When Ba5Ta2O9(O2) (C2/c) is calculated with r2SCAN, the formation energy per atom is -3.0 eV per atom.
When the BaCo2(PO4)2 (01-15) surface (R-3) (top layer O, then O) is calculated with r2SCAN+U, the O surface-atom displacement along the outward normal, referenced to the slab center is 0.07 angstrom.
We ran r2SCAN with HSE06 band edges on a Ho atom occupying a Ba lattice site (Ho_{Ba}) in BaTi2F10 (C2/c) (at the chemical potential limit most favorable to the defect) (remark: further charges may be stable) and found that its energy of defect formation with the Fermi level at the gap centre is -0.34 eV.
We ran r2SCAN+rVV10 with HSE06 band edges on a Sn atom occupying an In lattice site (Sn_{In}) in AgInTeS (Cc) and found that its (+/0) defect level above the top of the valence band is 1.02 eV, its (+/0) defect level below the bottom of the conduction band is 0.13 eV, its (0/−) defect level above the top of the valence band is 1.10 eV and its (0/−) defect level below the bottom of the conduction band is 0.05 eV.
When the zinc silicate-III (100) surface (top layer Zn2O2, then O, from the bulk band edges) is calculated with r2SCAN, the electron affinity (EA) is 3.7 eV.
When a neutral Mo vacancy defect (Vac_{Mo}) in BaMo3Se3 (P63/m) (molybdenum chemical potential at its upper limit) is calculated with r2SCAN, the ΔEf is -0.1 eV.
We ran HSE06 on a Cl atom occupying an O lattice site (Cl_{O}) in tetragonal strontium stannate (I4/mcm) (4a position with (x, y, z) = (0, 0, 0.25)) and found that its (+/0) defect level above the top of the valence band is 3.47 eV and its (+/0) defect level below the bottom of the conduction band is 0.01 eV.
When Hf4CN3 (Pm-3m) is calculated with r2SCAN, the V/N is 12 Å³ per atom.
We ran r2SCAN with HSE06 band edges on a Nb atom occupying a Hf lattice site (Nb_{Hf}) in hafnium disulphide (Fd-3m) and found that its N_unpaired (q = +1) is 0.00, its N_unpaired (q = 0) is 1 and its N_unpaired (q = -1) is 2.
We ran r2SCAN+U on a configurationally random alloy of Y2Mo1.5Mn0.5O7 (Fd-3m) and found that its average Mo–O bond length is 2.01 angstrom and its average Mn–O bond length is 2.03 angstrom.
When a F atom occupying a Se lattice site (F_{Se}) in Ge3SeS2 (P21/m) is calculated with r2SCAN+rVV10 with HSE06 band edges, the (+/−) defect level above the top of the valence band is 0.52 eV and the (+/−) defect level below the bottom of the conduction band is 0.38 eV.
When Sr2CuFeO3S (P4/nmm) is calculated with r2SCAN, the V/N is 15 Å³ per atom.